Compound; Space group; System; Functional; Remark; Result
polar orthorhombic (Pca21) HfO2 with Ta on 12.5% of the cation sites and compensating vacancies on 3.12% of the cation sites; -; stress-free, one quasi-random Hf27Ta4O64 cell; DFT-HSE06; not checked against measurements; "a-axis length 5.232 Å; b-axis lattice constant 5.011 Å; lattice constant c 5.052 Å"
diamond cubic Si; Fd-3m; pair made of a silicon vacancy and a hydrogen interstitial defect (V_Si–H_i), charge 0, Cs symmetry, local vibrational mode: the 2nd highest of 3, a bend or wag of H across its bond to Si; DFT-r2SCAN; -; "fraction of the mode's kinetic energy localized on the defect's H atom 0.81; squared amplitude of the normalized mass-weighted eigenvector on a Si atom 1.49 Å from the defect H 0.08; angle between ⟨110⟩ and the displacement of the defect H atom 2 degrees"
baddeleyite (ZrO2); -; pair made of a fluorine dopant on an oxygen site and a fluorine interstitial defect (F_O–F_i), lowest-energy configuration for each charge state; DD-r2SCAN; "the supercell may bias an open shell's anisotropy; not checked against measurements"; "dE_f/dε_∥ ((001) biaxial strain, tension positive, charge state -1, E_F = E_VBM) -22 meV/%; strain coefficient of the formation energy for uniaxial stress along [100], tension positive, charge state q = -1, E_F = VBM 3 meV/%"
2H-MoSe2; -; arsenic dopant on a molybdenum site (As_Mo); r2SCAN+rVV10; the spin is unsure; "number of unpaired electrons per defect of charge 0 1; number of unpaired electrons per defect of charge -1 0.0; local magnetic moment on the As atom in charge state 0, within its PAW sphere 0.00 Bohr magnetons"
non-crystalline In-Zn oxide of metal composition In:Zn = 1:3; -; "O atom (of a hydroxyl; neighbours Zn at 2.04 Å (which has 5 O), Zn at 2.10 Å (4 O), In at 2.32 Å (6 O); H at 0.970 Å; 0.97 Å from the defect) at interstitial H (charge +1; as a hydroxyl; nearest metals Zn at 2.4 Å, Zn at 2.4 Å, Zn at 2.4 Å, In at 2.5 Å and In at 2.7 Å), convolved with a 1 eV broadening function, energies calibrated on the observed peak of ZnO"; r2SCAN with half a core hole; "such values missed their lab check; a learned potential made the glass"; "O K-edge absorption threshold (taken at a cross-section of 0.25 Mb) 533.61 eV; centroid energy of the O K-edge absorption spectrum between 528 and 548 eV 539.83 eV; photon energy of the 1st of 2 absorption maxima at the oxygen K edge 538.1 eV; energy position of oxygen K-edge XANES peak 2 of 2 540.1 eV"
α-quartz SiO2; P3221; interstitial O, charge 0; DFT-r2SCAN; such values missed their lab check; "initial-state O 1s ΔBE referenced to the defect-free host (1 atom, distance to defect center 3.0 Å, algebraic maximum over 3 nonequivalent sites at that distance) 0.20 eV; O 1s XPS binding energy shift from the pristine host (initial-state approximation, one atom 3.1 Å away from the defect center) -0.07 eV; O 1s XPS binding energy shift from the pristine host (initial-state approximation, one atom 3.3 Å away from the defect center) -0.03 eV; O 1s XPS binding energy shift from the pristine host (initial-state approximation, one atom 3.4 Å away from the defect center) -0.04 eV; O 1s XPS binding energy shift from the pristine host (initial-state approximation, one atom 3.5 Å away from the defect center) 0.08 eV; initial-state O 1s core-level binding-energy shift relative to the perfect crystal (single atom 3.8 Å from the defect center, lower value of the 2 inequivalent sites at that distance) -0.11 eV"
Au at the Cu(111)/bcc Ta(110) coincidence interface; -; interfacial solute density of one atom per 0.78 nm², 14:10 surface cells in coincidence at 10.2°, tantalum layer strained by 3.1% and -2.7%; RPBE; "the same calculation in r2SCAN missed its lab check; an idealized interface, with no sites tried inside the Ta; the conductor would break within itself first"; Rice-Wang change in work of separation per solute atom, solute on the Cu fracture surface (negative if embrittling) -0.14 eV
gaseous AlMe(OSiH3); -; name: methyl(siloxo)aluminium; ωB97M-V//ωB97X-D3(BJ); -; "aluminum 3s content of the orbital containing the added electron in the relaxed negative ion 38 %; aluminum 3p content of the orbital containing the added electron in the relaxed negative ion 33 %; carbon 2p content of the orbital containing the added electron in the relaxed negative ion 12 %; excess-electron MO fraction outside the free atoms' occupied AO shells (optimized anion) 6 %; r.m.s. radius of the attached electron's orbital in the geometry-optimised anion 2.1 Å"
BPSG (Si28B6P4O75 model, Si:B:P = 14:3:2); -; reaction B-O + HCl → B-Cl + H-O of one molecule with one B-O bond, for cleavage of one typical 1.36 Å bond between the B under attack (bound to 3 O) and the departing O (bound to 1 B and 1 Si, bond angle 137°); PBE0-D3(BJ) on r2SCAN+rVV10 geometries; "the glass is a bond-switching model; the attacked bond doesn't fully break"; "theoretical supercell bandgap at the Γ point in the transition state 7.02 eV; theoretical E_g(Γ) of the product cell 7.48 eV"
gas-phase reaction MoF5(hmds) → MoF5 + hmds; -; hmds: bis(trimethylsilyl)amido; r2SCAN-D4//PBE0-D3(BJ); not checked against measurements; bond dissociation enthalpy at 298 K 261.1 kJ/mol
single Mo adatom on Sn-substituted Co(0001) (Sn in 1/4 of the top layer); -; -; transition-state theory on r2SCAN+rVV10 with RPBE's prefactor; "not checked against measurements; the adatom is metastable, as it's lower once it enters or rearranges the surface; the program warned about an electronic state; the added element's arrangement is assumed; the prefactor is assumed, and may be tenfold off"; "atomic exchange rate per path, adatom with surface atom, at 25 °C 8.5e-13 s⁻¹; atomic exchange rate per path, adatom with surface atom, at 100 °C 6.8e-08 s⁻¹; atomic exchange rate per path, adatom with surface atom, at 250 °C 0.027 s⁻¹; atomic exchange rate per path, adatom with surface atom, at 400 °C 34 s⁻¹"
Sn_Ni defect 4.2 Å beneath the Al/Ni-terminated (110) surface of NiAl; -; -; RPBE on rescaled rev-vdW-DF2 geometries; the same calculation in rev-vdW-DF2 missed its lab check on pure metals; substitution energy (Sn taken from solid α-Sn, Ni returned to ferromagnetic solid Ni) 3.56 eV
adsorbed cyclo-CH2CH2CH2CH2CH on the (110) surface of molybdenum; -; -; rev-vdW-DF2; this method missed its lab check; formation energy relative to CH4(g) and H2(g) 2.90 eV
gas-phase OH⁺ formation via e⁻ + MoO2Cl(OH) → MoO2Cl + OH⁺ + 2e⁻; -; -; B2GP-PLYP-D3(BJ)//ωB97X-D3(BJ); not checked against measurements; thermochemical threshold E_th(0 K) 17.61 eV
Pt2Si3; P63/mmc; r2SCAN structure; r2SCAN + spin-orbit coupling + Boltzmann transport with a constant mean free path; the same calculation in r2SCAN missed its lab check; "apparent carrier density 1/(e·abs(⟨R_H⟩)) at 295 K 3.52 ×10²² cm⁻³; Hall mobility per nm of mean free path at 295 K 1.27 cm² V⁻¹ s⁻¹"
the Σ51 (772)[1-10] symmetric tilt grain boundary in bcc Nb; -; -; DFT-PBEsol; "not checked against measurements; may depend on the cell's size"; separation work 3.90 J m-2
InGaZnO4 quenched into the amorphous state at 3 K ps⁻¹; -; "O atom (bonded to 1 In, 1 Ga and 2 Zn; 2.85 Å from the defect) at an O vacancy (charge 0; the missing O was bonded to 1 In, 1 Ga and 2 Zn; nearest metals Zn at 1.7 Å, Ga at 1.8 Å, Zn at 2.3 Å, In at 2.4 Å and Zn at 2.9 Å)"; DFT-r2SCAN; "such values missed their lab check; a learned potential made the glass"; "C_Q (e²qQ/h) of ¹⁷O -1.54 MHz; quadrupole asymmetry parameter η 0.68"
vacuum-separated HfO2 (100) slab containing 6 cation planes and constructed from the antipolar orthorhombic structure (space group Pbca); -; indexed with a = 10.0 Å, b = 5.2 Å, c = 5.0 Å, 1 × (O → 2 F) per 26 Å² surface cell on each side; r2SCAN+rVV10; "not checked against measurements; the k-mesh can miss a band edge"; EA (bulk band edge, mean of both faces) 4.29 eV
amorphous InGaZnO_x (In/Ga/Zn molar ratio 1/1/2); -; "In atom (neighbours O at 2.12, 2.13, 2.15 and 2.28 Å; nearest metal Zn at 3.02 Å; 3.48 Å from the defect) with the most spin in its sphere at an O vacancy holding one H (charge 0; as H on metal; the missing O was bonded to 1 In, 1 Ga and 2 Zn; nearest metals Zn at 1.9 Å, Ga at 2.0 Å, In at 2.1 Å, Zn at 2.3 Å and Zn at 3.4 Å)"; DFT-r2SCAN; "not checked against measurements; a learned potential made the glass; it may ionize in a larger cell; this method's Ga and In couplings were 30 to 70% too small in two measured radicals; the isotropic part lacks core polarization; this form is never the stable one in HSE06"; "a_iso(¹¹⁵In) 2321 MHz; principal hyperfine parameter A_ii of ¹¹⁵In (smallest in magnitude) 2265 MHz; second-strongest principal hyperfine coupling to the indium-115 nucleus 2271 MHz; ¹¹⁵In hyperfine coupling tensor principal component (largest in magnitude) 2427 MHz"
wurtzite GaN with Ca on 16.7% of the cation sites and Sn on 16.7% of the cation sites; -; stress-free, one quasi-random Ga32Ca8Sn8N48 cell, single domain; DFT-HSE06; the same calculation in r2SCAN+rVV10 missed its lab check; "33 component of the piezoelectric strain tensor d 6.1 pm/V; 31 component of the piezoelectric strain tensor d -2.8 pm/V; 15 component of the piezoelectric strain tensor d -4.5 pm/V; clamped-film piezoelectric coefficient d33,f along c 3.95 pm/V"
amorphous In-Ga-Zn oxide (In:Ga:Zn = 2:1:1); -; In atom (bonded to 5 O at 2.07 to 2.24 Å), defect-free, quenched sample 6; LAK on r2SCAN geometries; "such values missed their lab check, which had only other elements; a learned potential made the glass"; nuclear quadrupole interaction constant C_Q(¹¹⁵In) 168 MHz
monoclinic (P21/c) Hf0.5Zr0.5O2 with Sn on 6.25% of the cation sites and uncompensated vacancies on 3.12% of the O sites; -; stress-free, one quasi-random Hf15Zr15Sn2O62 cell; r2SCAN+rVV10; -; "mass density 7.930 g/cm3; ω_eff of the polar phonons 336 1/cm"
Σ5 (310)[001] symmetric tilt grain boundary in CsCl-type RhAl; -; -; DFT-r2SCAN; -; "shortest aluminum-aluminum distance 2.60 Å; minimum Al-Rh distance 2.47 Å; shortest rhodium-rhodium distance 2.59 Å"
clean Cu(111) surface; -; "bis(ethylcyclopentadienyl)ruthenium adsorbed on a full inhibitor layer of hexafluoroacetylacetone (enol) (bound by Hhfac → C5HO2F6* + ½ H2; 2.7 per nm²), less one molecule per cell,, 1.48 nm² surface unit cell, gas-phase pressure of 10 Pa"; transition-state theory on optB88-vdW//r2SCAN+rVV10; "not checked against measurements; the inhibitors move aside, over an unknown barrier; with estimated vibrations"; log10(θ) at adsorption-desorption equilibrium for the intact molecule, 250 °C, reactions ignored -0.7
aqueous conversion of [In(C2H3O2)(H2O)5]²⁺ (octahedral, singlet, ligand bound by 1 carboxyl O) to [In(C2H3O2)(H2O)4]²⁺ (octahedral, singlet, ligand bound by 2 carboxyl O); -; "balanced by liquid water; ligand, in any protonation state: acetate"; PBE0-D3(BJ)/SMD//B3LYP-D4 with no outer waters; not checked against measurements; ΔG⦵ at 25 °C 11.8 kJ/mol
reaction of adsorbed cyclo[CCCH2CH2CCHCH2CH] with adsorbed O to adsorbed cyclo[CCCH2CHCCHCH2CH] and OH on Ir(111); -; -; harmonic transition-state theory on r2SCAN+rVV10//rev-vdW-DF2; "the same calculation in rev-vdW-DF2 missed its lab check on barriers; the barrier may be too low, as DFT didn't follow the whole path"; "log10 k_fwd (s⁻¹ per site, unit coverages) at 200 °C -2.5; log10 k_fwd (s⁻¹ per site, unit coverages) at 300 °C 0.3; log10 k_fwd (s⁻¹ per site, unit coverages) at 400 °C 2.2; log10 of the backward rate constant in site⁻¹ s⁻¹ at 300 °C and unit coverages 2.7"
elementary step CH3C(O)CHCHCHC* + O* → CH3C(O)CHCCHC* + OH* on Ru(0001); -; -; r2SCAN+rVV10//rev-vdW-DF2; not checked against measurements; reaction energy for separately adsorbed reactants and products 0.51 eV
Ru(PF3)4 adsorbed on Ru/Si-terminated CsCl-type RuSi(110); -; -; RPBE//rev-vdW-DF2; the same calculation in rev-vdW-DF2 missed its lab check; energy of formation from Ru(s), HF(g), PH3(g) and H2(g) -4.75 eV
Si3N4/Si(001) interface with a nearby nitrogen vacancy; -; 2.3 Å deep in the a-Si3N4 layer measured from interface 2, bonded to 3 Si; DFT-HSE06; "one site in one model; shallow levels aren't counted; includes a wider rearrangement of the stack; probably a metastable form"; "stable charge state at the Si VBM 1 e; stable charge state at the Si CBM -1 e"
neutral Si–N hydrolysis of Si(NHSiH3)(NH2)2-NH2 (Si3N4 cluster model) in water; -; neat H₂O, associative path, 3 added explicit H₂O; ωB97M-V/C-PCM//B3LYP-D4; "this method missed its lab check; in ωB97M-V/SMD it lies below a neighboring minimum, so is no barrier from that side"; ΔG‡ for H transfer via TS3 measured from the separated reactants at 25 °C 12.8 kJ/mol
zinc-blende InP; -; gallium dopant on a phosphorus site (Ga_P), total magnetic moment 1 μB for q = -1 and 0 μB for q = -2; DFT-r2SCAN; such barriers missed their lab check, and real ones can be far lower; "classical e⁻ capture barrier (CCD curve crossing, q_initial = -1) 0.00 eV; Marcus activation energy for electron capture by the defect in charge state -1 0.00 eV; ΔE_b for h⁺ capture (Marcus), initial charge state -2 0.52 eV"
F on O's site in amorphous Ga-Zn oxide (Ga:Zn = 2:1); -; at an O site originally bonded to Zn at 1.93 Å, Ga at 1.93 Å, Ga at 1.95 Å, Zn at 2.08 Å, Fermi level at the conduction band minimum, against ½F2 and ½O2; DFT-r2SCAN; "a learned potential made the glass; not checked against measurements; one site in one model; may include the glass's own relaxation"; "defect formation energy, q = +1 -0.40 eV; defect formation energy, q = -1 0.45 eV"